Computed values

Crystal; Space group; System; Theory; Remark; Result; measured
CsH2As; C2; -; DFT-PBEsol; -; static ε_r 9.7; -
1T-VSe2; P-3m1; +2% uniaxial strain along [0001]; rVV10; -; wavenumber of the lowest-lying optical phonon at the Brillouin zone centre (negative if imaginary) 134.4 cm^-1; -
ordered Mg₀.₈₇₅Hg₀.₁₂₅O; Pmmm; -; PET-MAD-S 1.6 (machine-learned potential); -; B_0 151 GPa; -
KInO₂; P3̄m1; -; DFT-PBEsol; without LO-TO splitting; highest phonon wavenumber at q = 0 (without LO–TO splitting) 466 cm^-1; -
Ba₂SrO₃; Cmcm; -; DFT (LDA); doubtful; hole effective mass (harmonic mean over directions) 1.125 m_e; -
bcc vanadium metal; -; -; DFT (LDA); -; B_0 210 GPa; bulk modulus 161.9 GPa (isothermal)
ordered Ga₀.₈Al₀.₂Sb₀.₆As₀.₄; Imm2; -; DFT-PBEsol; -; "shear modulus (VRH average) 34.00 GPa; E_Hill 85.07 GPa; isotropic Poisson ratio (VRH) 0.251; theoretical Vickers hardness (H_v, empirical model) 5.134 GPa; longitudinal wave velocity of the polycrystalline aggregate 4.436 km s⁻¹; v_t (polycrystal) 2.557 km s⁻¹"; -
PdSiGe; Pmn2₁; -; DFT-r2SCAN; -; wavenumber of the lowest-lying optical phonon at the Brillouin zone centre (negative if imaginary) 63.07 cm^-1; -
AuGaSSe; Cm; -; rVV10; -; cell volume per atom 23.9 Å³/atom; -
Pb2Cd3STe4; R3m; -; DFT-r2SCAN; -; E_form -0.47 eV per atom; -
LiSrP; P4/nmm; -; DFT-PBEsol; -; wavenumber of the lowest-lying optical phonon at the Brillouin zone centre (negative if imaginary) 101.5 cm^-1; -
MgLu₂SiO₆; I4/m; -; r2SCAN+D3(BJ)-ATM; -; conduction-band effective mass 0.72 m_e; -
tungsten triselenide; Im3̄; -; vdW-DF3-opt2; -; cell volume per atom 22.3 Å³/atom; -
ordered PtSe₀.₅S₀.₅; Fmmm; uniaxial ε_[100] = -2.25%, ε_⊥ = 0; DFT-HSE06; -; "average distance from each atom to its closest neighbor 2.347 Å; shortest center-to-vertex distance in the S coordination polyhedron 2.326 Å; longest S bond length in the first coordination shell 2.348 Å"; -
Rh₃CuIn₄; P4/mmm; -; DFT-PBEsol; -; "single-crystal elastic constant C33 188.3 GPa; single-crystal elastic constant C44 75.85 GPa; isotropic Poisson ratio (VRH) 0.352; longitudinal wave velocity of the polycrystalline aggregate 4.540 km s⁻¹; v_t (polycrystal) 2.171 km s⁻¹; elastic-constant Debye temperature T_D 287.2 K"; -
RbTlPdF₃Br; Pm; +2% (001) biaxial strain, out-of-plane dimension fixed; evGW0@r2SCAN; -; computed direct gap E_g,dir 4.751 eV; -
zinc-blende Si₀.₅Ge₀.₅; -; ε_[110] = +2.25%, uniaxial; DFT-PBEsol; -; cell volume per atom 21.5 Å³/atom; -
VAg₄; Fmmm; -; DFT-HSE06; -; computed E_g 0.00 eV; -
SbI₃Br₂Cl₆; P1̄; under an applied pressure of 6 GPa; r2SCAN+D3(BJ); -; "longest Br bond length in the first coordination shell 2.478 Å; relative volume variation -24.16 %"; -
full-Heusler TiPd₂Sn; -; -; PET-OMat-S (machine-learned potential); -; cell volume per atom 16.9 Å³/atom; -
Ca₃PN₃; P4/mmm; in the unit cell of Ca₃BN₃; DFT-r2SCAN; without LO-TO splitting; highest phonon wavenumber at q = 0 (without LO–TO splitting) 1106 cm^-1; -
ordered Zn₀.₅Cd₀.₅SiAs₂; I4̄; -; DFT-HSE06; -; computed direct gap E_g,dir 1.711 eV; -
V₄AuGa; Cmmm; -; AM05; doubtful: it includes the strain energy of another functional's geometry; E_form -0.09 eV per atom; -
InB₃Sb₂As₂; Amm2; -3% equibiaxial strain in (001); DFT-r2SCAN; -; cell volume per atom 18.7 Å³/atom; -